First-principles data

PBEsol gives tetragonal Al5CuZr (space group P4/mmm) an elastic constant C33 of 124.2 GPa, an elastic constant C44 of 54.66 GPa, a Poisson's ratio (Hill average) of 0.294, a longitudinal speed of sound in a polycrystal of 6.385 km/s, a transverse speed of sound in a polycrystal of 3.450 km/s and an elastic Debye temperature of 450.8 K.

PBEsol predicts that trigonal ordered Sc0.5In0.5N (space group P3m1) has an elastic constant C33 of 157.4 GPa, an elastic constant C44 of 48.92 GPa, a Poisson's ratio (Hill average) of 0.348, a longitudinal speed of sound in a polycrystal of 6.176 km/s, a transverse speed of sound in a polycrystal of 2.980 km/s and an elastic Debye temperature of 407.2 K.

PBEsol predicts that HfZrN2 (space group P63/mmc) has an elastic constant C33 of 502.9 GPa, an elastic constant C44 of 190.2 GPa, a Poisson's ratio (Hill average) of 0.217, a longitudinal speed of sound in a polycrystal of 7.006 km/s, a transverse speed of sound in a polycrystal of 4.212 km/s and an elastic Debye temperature of 612.3 K.

PBEsol predicts that tetragonal Pt6MgSi (space group P4/mmm) has an elastic constant C33 of 337.2 GPa, an elastic constant C44 of 113.0 GPa, a Poisson's ratio (Hill average) of 0.333, a longitudinal speed of sound in a polycrystal of 4.530 km/s, a transverse speed of sound in a polycrystal of 2.267 km/s and an elastic Debye temperature of 309.6 K.

PBEsol gives tetragonal LiYO2 (space group I41/amd) an elastic constant C33 of 87.99 GPa, an elastic constant C44 of 26.55 GPa, a Poisson's ratio (Hill average) of 0.331, a longitudinal speed of sound in a polycrystal of 6.160 km/s, a transverse speed of sound in a polycrystal of 3.099 km/s and an elastic Debye temperature of 445.1 K.

PBEsol gives trigonal AlVTi2C2 (space group P3m1) an elastic constant C33 of 318.2 GPa, an elastic constant C44 of 144.7 GPa, a Poisson's ratio (Hill average) of 0.190, a longitudinal speed of sound in a polycrystal of 8.849 km/s, a transverse speed of sound in a polycrystal of 5.474 km/s and an elastic Debye temperature of 789.0 K.

PBEsol predicts that KAlC2O6 (space group R-3) has an elastic constant C33 of 58.75 GPa, an elastic constant C44 of 21.34 GPa, a Poisson's ratio (Hill average) of 0.257, a longitudinal speed of sound in a polycrystal of 6.531 km/s, a transverse speed of sound in a polycrystal of 3.735 km/s and an elastic Debye temperature of 548.9 K.

HSE06 gives tetragonal PdAuSrSi2 (space group I-4m2) an elastic constant C33 of 169.6 GPa, an elastic constant C44 of 56.54 GPa, a Poisson's ratio (Hill average) of 0.296, a longitudinal speed of sound in a polycrystal of 4.574 km/s, a transverse speed of sound in a polycrystal of 2.464 km/s and an elastic Debye temperature of 306.4 K.

PBEsol gives Ag2Ni3Sn2 (space group R-3m) an elastic constant C33 of 185.0 GPa, an elastic constant C44 of 27.40 GPa, a Poisson's ratio (Hill average) of 0.369, a longitudinal speed of sound in a polycrystal of 4.312 km/s, a transverse speed of sound in a polycrystal of 1.963 km/s and an elastic Debye temperature of 264.9 K.

PBEsol gives hexagonal TiNbSi (space group P-62m) an elastic constant C33 of 261.1 GPa, an elastic constant C44 of 111.4 GPa, a Poisson's ratio (Hill average) of 0.278, a longitudinal speed of sound in a polycrystal of 7.133 km/s, a transverse speed of sound in a polycrystal of 3.956 km/s and an elastic Debye temperature of 525.9 K.

HSE06 gives tetragonal AgTi2ZrN (space group P4/mmm) an elastic constant C33 of 362.0 GPa, an elastic constant C44 of 81.19 GPa, a Poisson's ratio (Hill average) of 0.263, a longitudinal speed of sound in a polycrystal of 6.717 km/s, a transverse speed of sound in a polycrystal of 3.807 km/s and an elastic Debye temperature of 508.7 K.

LDA gives tetragonal Sn4S5 (space group I4/m) an elastic constant C33 of 121.5 GPa, an elastic constant C44 of 15.05 GPa, a Poisson's ratio (Hill average) of 0.318, a longitudinal speed of sound in a polycrystal of 4.174 km/s, a transverse speed of sound in a polycrystal of 2.158 km/s and an elastic Debye temperature of 250.1 K.

PBEsol predicts that trigonal PbGe7 (space group P3m1) has an elastic constant C33 of 112.8 GPa, an elastic constant C44 of 26.90 GPa, a Poisson's ratio (Hill average) of 0.280, a longitudinal speed of sound in a polycrystal of 4.050 km/s, a transverse speed of sound in a polycrystal of 2.238 km/s and an elastic Debye temperature of 254.4 K.

rVV10 gives rhombohedral PbInTe (space group R-3m) an elastic constant C33 of 40.21 GPa, an elastic constant C44 of 7.65 GPa and a Poisson's ratio (Hill average) of 0.353.

PBEsol gives tetragonal MgZn2Rh4Ti (space group P4/mmm) an elastic constant C33 of 250.0 GPa, an elastic constant C44 of 101.4 GPa, a Poisson's ratio (Hill average) of 0.308, a longitudinal speed of sound in a polycrystal of 5.607 km/s, a transverse speed of sound in a polycrystal of 2.953 km/s and an elastic Debye temperature of 410.9 K.

r²SCAN predicts that tetragonal ordered Cd0.2Zn0.8O (space group I-4m2) has an elastic constant C33 of 167.2 GPa, an elastic constant C44 of 45.84 GPa, a Poisson's ratio (Hill average) of 0.393, a longitudinal speed of sound in a polycrystal of 5.540 km/s, a transverse speed of sound in a polycrystal of 2.329 km/s and an elastic Debye temperature of 337.1 K.